DFT (r2SCAN) predicts that an In atom (bonded to 6 O at 2.09 to 2.43 Å) in low-density non-crystalline InGaZnO4 (mass density 5.53 g/cm³) (defect-free, quenched sample 4) (remark: such values missed their lab check, which had only other elements; a learned potential made the glass) has a nuclear quadrupole interaction constant C_Q(¹¹⁵In) of 223 MHz and an EFG asymmetry parameter η of 0.69.
DFT (r2SCAN) gives substitutional Nb on the Ag site at the maximum of the generalized stacking fault energy (GSFE) curve for 1/6[11-2] slip on the (111) plane in Ag (Fm-3m) a net atomic charge of Nb from Bader analysis, site nearest the fault plane of 1.07 e, a nearest-neighbour distance of Nb at the site closest to the fault plane of 2.849 angstrom, a net atomic charge of Nb from Bader analysis, far from the fault of 1.08 e, a dNN(Nb) far from the fault of 2.908 angstrom and a ΔV_rel at a site remote from the fault plane of 1.8 Å3.